compound & space group & case & method & remark & result \\
\hline
trigonal ordered Sn$_{0.5}$Si$_{4.5}$C & #143 & - & MACE-MPA-0 (machine-learned potential) & - & bulk modulus B 67 GPa \\
tetragonal Si$_8$C$_5$Ge$_3$ & #81 & C-site N (N$_{C}$) (site 4 of 4), 1 in every 10 substituted & DFT-PBE & doubtful: it includes the strain energy of another functional's geometry & substitution energy -0.2 eV \\
monoclinic SnGe$_2$N$_4$ & #11 & - & DFT-PBEsol & without LO-TO splitting & highest Γ-point phonon frequency 880 cm-1 \\
tetragonal ordered Ge$_{0.5}$Si$_{0.5}$O$_2$ (110) surface & #109 & 8.6 Å thick & DFT-PBEsol & - & electron affinity χ 5.4 eV \\
tetragonal ordered Ta$_{0.5}$Nb$_{0.5}$C (110) surface & #123 & 8.9 Å thick & DFT-PBEsol & - & surface energy σ 1.8 J m⁻² \\
trigonal SnSi$_5$C$_6$ & #156 & - & DFT-PBEsol & - & calculated largest eigenvalue gap in the neighborhood of the Fermi level 0.638 eV; calculated energy separation between the highest filled and lowest empty states 0.638 eV \\
β-NaFeO2-type magnesium silicon nitride (010) surface & - & 6.5 Å thick & DFT-PBEsol & - & surface energy σ 2.1 J m⁻² \\
monoclinic Cu$_4$Zn$_2$HfTiSe$_8$ & #5 & - & revTPSS & doubtful: it includes the strain energy of another functional's geometry & formation energy per atom -0.5 eV atom⁻¹ \\
beta-Bi$_2$Pd & - & neutral vacancy on the Bi sublattice (V$_{Bi}$), 27 atoms per supercell & r²SCAN+D3(BJ) & - & average DOS within approximately ±0.4 eV of the Fermi level 0.354 states/eV per atom \\
cubic LaIn$_3$ intermetallic & #221 & neutral vacancy on the In sublattice (V$_{In}$), 32 atoms per supercell & DFT-PBEsol & - & average DOS within approximately ±0.4 eV of the Fermi level 0.510 states/eV per atom \\
monoclinic RbNaTiO$_3$ (rubidium sodium titanium oxide) & #15 & - & HSE03 & - & calculated E$_g$ 5.0 eV \\
monoclinic ordered SnS$_{0.5}$Se$_{1.5}$ & #11 & 2D sheet, 2-layer stack & r²SCAN+D3(BJ) & - & cleaving energy 0.3 J m⁻² \\
Tl3NSeS2 & Cm & - & DFT-PBE & - & formation energy per atom 0.1 eV atom⁻¹ \\
orthorhombic palladium disulfide & #61 & - & DFT-PBEsol & doubtful & average DOS within approximately ±0.4 eV of the Fermi level 0.200 states/eV per atom \\
tetragonal ScZrCu$_2$ intermetallic & #123 & - & DFT-PBEsol & - & atomic volume 17 Å³ per atom \\
ullmannite nickel antimonide sulfide & - & Ni-site Fe (Fe$_{Ni}$), 1 in every 8 substituted & DFT-PBE & doubtful & substitution energy 0.3 eV \\